Compound, Space group, Case, Method, Result
Mo₂NbS₃Se₃, "P3m1, no. 156", biaxially strained by +0.75% in the (0001) plane, PBE+D3(BJ), density of states within about 0.2 eV of the Fermi energy 0.288 states/eV per atom
SiC, "Cm, no. 8", -, MS2, density of states within about 0.2 eV of the Fermi energy 0.181 states/eV per atom
W₂TiTa₂C₅, "C2/m, no. 12", -, revTPSS, density of states within about 0.2 eV of the Fermi energy 0.330 states/eV per atom
AlBiPAs, "P3m1, no. 156", cell parameters taken from InAlPAs, LDA, density of states within about 0.2 eV of the Fermi energy 0.293 states/eV per atom; mean Fermi speed 5.155 10⁵ m/s
W₃V, "Cmmm, no. 65", biaxially strained by -0.5% in the (001) plane, PBE, density of states within about 0.2 eV of the Fermi energy 0.482 states/eV per atom; strain-induced change in total energy 1.149 meV/atom; average in-plane stress (σxx + σyy)/2 (tensile > 0) -2.532 GPa
α-Sn, -, -, r2SCAN+D3(BJ), density of states within about 0.2 eV of the Fermi energy 0.025 states/eV per atom
ZrCuLa₂S₆, "Fm3̄m, no. 225", cell parameters taken from La₂CuTiS₆, PBEsol, density of states within about 0.2 eV of the Fermi energy 0.267 states/eV per atom
MoTa₂HfC₄, "R3m, no. 160", "ε_[11̄00] = +1.5%, uniaxial", WC, density of states within about 0.2 eV of the Fermi energy 0.328 states/eV per atom